Calculated properties

- AlN, carbon-magnesium pair (CN–MgAl), charge 0, spin 1, about Cs symmetry, nucleus: N with 4 Al at 1.88 to 1.90 Å, 2.97 Å from the atom with the most spin, mean of 2 alike: HSE06 (remark: the ground state is unsure; the sign means little, as η is near 1) e²Qq/h (¹⁴N) 0.25 MHz, asymmetry of the EFG tensor 0.90